NaLi7O4 (Cm) by LAK → electron effective mass m* 0.73 m₀
defect chalcopyrite ZnGa2S4 by DFT-PBEsol → electron effective mass m* 0.21 m₀
rhombohedral Y2PbZrO6 (R32, no. 155) by DFT-PBE → electron effective mass m* 0.95 m₀
rhombohedral ZnSiN2 (R3m, no. 160) by DFT (r2SCAN) → electron effective mass m* 0.24 m₀
trigonal ordered WS1.25Se0.75 (P3m1, no. 156) by DFT (LDA) → electron effective mass m* 0.52 m₀
Cs2SnI6 double perovskite by revPBE → electron effective mass m* 0.47 m₀
Pb3GeSSe2Te, free-standing 2D crystal, -0.75% uniaxial strain along the shortest lattice vector by DFT-PBE → electron effective mass m* 0.16 m₀
In4Al4NP7 (Cm) by LAK → electron effective mass m* 0.21 m₀